Calculated properties

SCAN+rVV10 gives the (001) NiCuTe surface [P4/nmm, tetragonal] (17.3 Å film) an electronic density of states near the Fermi level (within about 0.2 eV) of 0.526 states/eV per atom.
SevenNet-0 (machine-learned potential) predicts that the (010) surface of MnFe5Al6 [Cmmm] (18.2 Å film) has a surface energy of 1.63 J/m^2.
PBEsol gives Pb substituting for Al (site 2 of 5) in GaAl5As4Sb2 [P3m1] (1 in 20) (remark: doubtful: the moment doesn't fit the electron count, so bands are partly filled on this k-mesh) a calculated occupied-unoccupied gap of 0.000 eV.
SCAN+rVV10 gives the (11-20) surface of ZrCuSn [P-6m2] (8.8 Å film) (remark: doubtful: it includes the strain energy of another functional's geometry) a surface energy of 1.74 J/m^2.
optB88-vdW gives a film with its surfaces parallel to the (110) planes of Rh5Ni (about 8 Å thick ({100} on the underlying cubic axes)) an electronic density of states near the Fermi level (within about 0.2 eV) of 2.070 states/eV per atom.
r2SCAN predicts that a film with its surfaces parallel to the (010) planes of Ti4Fe2As3 (about 11 Å thick ({10-10} on the underlying hexagonal axes), with Nb for the outermost Ti) has an electronic density of states near the Fermi level (within about 0.2 eV) of 0.483 states/eV per atom, an electron spin polarization in an energy window around E_F of -23.15 % and a maximum site-projected spin moment of 2.793 Bohr magnetons.
r2SCAN gives neutral hydrogen in an interstitial position (H_i) in RhPt2 [I4/mmm, tetragonal] (27-atom cell) an electronic density of states near the Fermi level (within about 0.4 eV) of 1.490 states/eV per atom.
HSE06 gives the (001) anti-PbCl2-type rubidium telluride surface (10.9 Å film) a conduction band minimum below the vacuum level of 1.30 eV. As measured, Rb2Te (phase not stated) has an electron affinity of 0.5 eV.
PBEsol gives the (010) indium(III) sulfide surface [Fddd, orthorhombic] (8.0 Å film) a surface energy of 0.33 J/m^2.
PBEsol predicts that the (110) Ca3Pd2Ag surface [P4/mmm, tetragonal] (5.0 Å film) has an E_vac − E_F of 2.64 eV.
vdW-DF2 gives monoclinic niobium ditelluride an electronic density of states near the Fermi level (within about 0.4 eV) of 0.481 states/eV per atom.
MACE-MPA-0 (machine-learned potential) predicts that TiCu3 [Fm-3m, cubic] has a volume per atom of 13.2 Å³/atom.
r2SCAN predicts that the (110) RuIr2NiAl4 surface [P4mm, tetragonal] (10.5 Å film) has a mean NN distance of 2.507 Å, a geometric slab thickness excluding atomic radii of 8.613 Å and a minimum interatomic distance of 2.388 Å.
HSE06 predicts that a two-dimensional (2D) nanosheet of ordered MoTe0.25Se0.5S1.25 has a mean NN distance of 2.431 Å, a thickness between the outermost atoms of 3.628 Å, a unit-cell edge length a of 6.435 Å, a lattice constant b of 11.13 Å, an average distance between S and its 3 nearest neighbours of 2.388 Å and an average distance between Te and its 3 nearest neighbours of 2.692 Å.
r2SCAN gives a neutral C-on-N antisite in Nb2CN [P-6m2] (32-atom cell) an average outward displacement of the defect's nearest neighbors of -0.013 Å and a largest host-atom relaxation distance of 0.018 Å.
r2SCAN gives the (10-10) IrAl6Si2 surface [P-62m, hexagonal] (11.5 Å film) a calculated E_gap of 0.00 eV.
LDA gives boron replacing aluminum (B_Al) in ordered In0.25Ga0.5Al0.25Sb [I-42m, tetragonal] (1 in 5) (remark: doubtful: it includes the strain energy of another functional's geometry) a substitutional energy of 1.62 eV.
r2SCAN gives the (100) surface of Sc3SiSe2 [Immm] (7.6 Å film) a mean NN distance of 2.630 Å, a geometric slab thickness excluding atomic radii of 6.105 Å and a minimum interatomic distance of 2.539 Å.
MACE-MPA-0 (machine-learned potential) predicts that ordered Mg0.25Hg0.25Zn0.125Cd0.375S [Pm, monoclinic] has a polycrystalline transverse sound velocity of 1.870 km s⁻¹ and a θ_D from elastic constants of 214.7 K.
r2SCAN gives the (010) surface of MgSc3In [Cmcm] (10.3 Å film) a surface energy of 1.46 J/m^2.
optB88-vdW gives molybdenum replacing mercury (Mo_Hg) in cinnabar-type mercuric selenide [P3221, trigonal] (1 in 12) (remark: doubtful: the moment doesn't fit the electron count, so bands are partly filled on this k-mesh) a total spin moment m_s of the cell of 2.223 Bohr magnetons and a maximum site-projected spin moment of 1.870 Bohr magnetons.
r2SCAN predicts that NiAu5In4 [C2/m, monoclinic] has a volume per atom of 20.4 Å³/atom.
HSE06 predicts that molybdenum replacing titanium (Mo_Ti) (site 1 of 7) in Ti7WC6N2 [Pm, monoclinic] (1 in 14) has an electronic density of states near the Fermi level (within about 0.4 eV) of 0.261 states/eV per atom.
HSE06 predicts that tin replacing germanium (Sn_Ge) (site 1 of 2) in germanium(IV) sulfide [Fdd2, orthorhombic] (1 in 12) has a unit-cell edge length a of 10.98 Å, a lattice constant b of 23.04 Å, a c-axis lattice parameter of 8.315 Å, an average bond length at the dopant site (4 nearest neighbors) of 2.404 Å and a change in average atomic volume of 1.190 %.
r2SCAN predicts that Ti3Co4Ge4 [Immm, orthorhombic] has a unit-cell edge length a of 3.686 Å, a lattice constant b of 6.498 Å, a c-axis lattice parameter of 12.39 Å, a density ρ of 7.494 g/cc, a mean NN distance of 2.399 Å and an average distance between Ti and its 6 nearest neighbours of 2.707 Å.
rVV10 gives niobium replacing antimony (Nb_Sb) (site 3 of 3) in hexagonal Sb2Te [P-3m1, trigonal] (1 in 24) a substitutional energy of 2.33 eV.
PBEsol predicts that TiCo4Cu [F-43m, cubic] has a volume per atom of 11.5 Å³/atom.
HLE17 predicts that a neutral Ti vacancy in a sheet of Ti2MnTe6 (27-atom cell) has an electronic density of states near the Fermi level (within about 0.4 eV) of 0.524 states/eV per atom, an electron spin polarization in an energy window around E_F of 18.35 %, a total spin moment m_s of the cell of 8.368 Bohr magnetons and a maximum site-projected spin moment of 3.623 Bohr magnetons.
SCAN0 predicts that La3SeO3 [R-3, rhombohedral] has a calculated widest band gap in the vicinity of the Fermi level of 2.849 eV and a calculated occupied-unoccupied gap of 1.462 eV.
r2SCAN predicts that the (010) MgZr3Pt2PdAl2 surface [Amm2, orthorhombic] (12.4 Å film) has a surface energy of 2.13 J/m^2.
PBEsol predicts that Ta2NbW6Al3 [Immm] has an electronic density of states near the Fermi level (within about 0.4 eV) of 0.902 states/eV per atom, a Voigt–Reuss–Hill shear modulus of 52.80 GPa, a polycrystalline Young's modulus (Hill) of 147.1 GPa, a ν_VRH of 0.393, a longitudinal acoustic velocity (polycrystalline average) of 4.567 km s⁻¹ and a polycrystalline transverse sound velocity of 1.919 km s⁻¹.
PET-OMat-S (machine-learned potential) predicts that Mn2PdPtTe8 [C2/m, monoclinic] has a Voigt–Reuss–Hill shear modulus of 18.27 GPa, a polycrystalline Young's modulus (Hill) of 47.99 GPa, a highest Γ-point phonon frequency of the simulation cell of 218.2 cm⁻¹, a formation energy referenced to the P2/m phases of MnPdTe4 and MnPtTe4 of -0.412 meV/atom, a ν_VRH of 0.313 and a longitudinal acoustic velocity (polycrystalline average) of 2.958 km s⁻¹.